HSE06 with spin-orbit coupling where it matters, at 300 K run on orthorhombic Ca₃AsN finished: hole density-of-states effective mass (HSE06) = 0.46 m_0